antiparallel 2L GeI2 at the AbC AcB → AbC BaC sliding midpoint, atomic planes listed from the bottom, A/B/C for anions and a/b/c for cations / HSE06-D3(BJ) on r²SCAN+rVV10 geometries (remark: not checked against measurements; sensitive to the layer spacing, which this method didn't relax) / E − E(AbC AcB) 19.60 meV per unit cell